ωB97M-V//r2SCAN+rVV10 gives (1-ethyl-1,4-cyclohexadiene)(ethylbenzene)ruthenium adsorbed on amorphous Al2O3 with 7.2 OH per nm² (1.11 nm² cell) (remark: not checked against measurements; one patch of a glass that a learned potential made; the slab has a lower form) a molecular adsorption energy (negative if bound) of -1.34 eV.
rev-vdW-DF2//r2SCAN+rVV10 gives butanoic acid adsorbed on pristine Ru(0001) (cell footprint 1.01 nm²) (remark: this method missed its lab check on desorption) a molecular adsorption energy (negative if bound) of -1.04 eV.
rev-vdW-DF2//r2SCAN+rVV10 predicts that HfCl4 adsorbed on a full inhibitor layer of trimethoxy(propyl)silane (bound by Si(nPr)(OMe)3 + H* → SiC5H13O2* + CH4O; 1.8 per nm²), less one molecule per cell, on TiN(111), with a full layer of O in the places of the next N, and H on one O in three (1.62 nm² cell) (remark: not checked against measurements) has a molecular adsorption energy (negative if bound) of -1.30 eV.
optB88-vdW//r2SCAN+rVV10 predicts that H2 adsorbed on methylated amorphous SiO2 (a model of SiOCH), with 2.8 Si-CH3 and 1.4 OH per nm², carrying the product of O-H* + Ru(EtCp)2 → O-Ru(EtCp)* + EtCpH (1.45 nm² cell) (remark: not checked against measurements; one patch of a glass that a learned potential made; the precursor's own reaction is doubtful; the slab may have a lower form) has a molecular adsorption energy (negative if bound) of -0.41 eV.
optB88-vdW//r2SCAN+rVV10 gives (cyclopentadienyl)tris(dimethylamido)hafnium adsorbed on a full inhibitor layer of butyl(dimethylamino)dimethylsilane (bound by SiMe2(nBu)(NMe2) → SiC8H20N* + ½ H2; 2.0 per nm²) on pristine W(110) (cell footprint 1.48 nm²) (remark: not checked against measurements) a molecular adsorption energy (negative if bound) of -1.23 eV.
rev-vdW-DF2//r2SCAN+rVV10 gives (cyclopentadienyl)tris(dimethylamido)hafnium adsorbed on a full inhibitor layer of 1-octanethiol (bound by OctSH → C8H17S* + ½ H2; 6.1 per nm²), less one molecule per cell, on bare Cu(111) (1.48 nm² cell) (remark: not checked against measurements) a molecular adsorption energy (negative if bound) of -0.51 eV.
rev-vdW-DF2//r2SCAN+rVV10 predicts that butanethiol adsorbed on bare C54-TiSi2(001) slab (cell footprint 1.57 nm²) (remark: not checked against measurements; the slab has a lower form) has a molecular adsorption energy (negative if bound) of -1.38 eV.
HSE06-D3(BJ)//r2SCAN+rVV10 predicts that Mo(C6H6)2 adsorbed on amorphous Si3N4, surface groups: 4.3 NH2/nm² + 4.3 NH/nm² (cell footprint 1.16 nm²) (remark: not checked against measurements; a structure isn't fully relaxed; one patch of a glass that a learned potential made; the slab has a lower form) has a molecular adsorption energy (negative if bound) of -0.93 eV.
optB88-vdW//r2SCAN+rVV10 gives isopropanol adsorbed on bare Mo(110) (1.12 nm² cell) (remark: not checked against measurements) a molecular adsorption energy (negative if bound) of -1.08 eV.
rev-vdW-DF2//r2SCAN+rVV10 predicts that tetrakis(dimethylamido)hafnium adsorbed on a full inhibitor layer of butylphosphonic acid (bound by BuPO3H2 + OH* → PC4H10O3* + H2O; 3.4 per nm²) on OH-terminated amorphous TiO2 (4.1 OH nm⁻²) (cell footprint 1.46 nm²) (remark: not checked against measurements; one patch of a glass that a learned potential made) has a molecular adsorption energy (negative if bound) of -0.90 eV.
rev-vdW-DF2//r2SCAN+rVV10 gives methoxo(methyl)bis(methylcyclopentadienyl)hafnium adsorbed on a full inhibitor layer of acetic acid (bound by AcOH + OH* → C2H3O2* + H2O; 6.7 per nm²) on amorphous HfO2 with 6.7 OH per nm² (1.19 nm² cell) (remark: not checked against measurements; one patch of a glass that a learned potential made) a molecular adsorption energy (negative if bound) of -0.78 eV.
HSE06-D3(BJ)//r2SCAN+rVV10 predicts that dichlorobis(cyclopentadienyl)hafnium adsorbed on Cu2O(100) with bridging OH at an areal density of 5.6/nm², standing in for copper's native oxide (cell footprint 1.43 nm²) (remark: not checked against measurements) has a molecular adsorption energy (negative if bound) of -1.45 eV.
r2SCAN+rVV10 predicts that bis(dimethylamino)dimethylsilane adsorbed on hydroxylated monoclinic ZrO2(-111), with 4.5 bridging OH per nm² (1.33 nm² cell) (remark: not checked against measurements; includes a rearrangement of the surface) has a molecular adsorption energy (negative if bound) of -1.58 eV.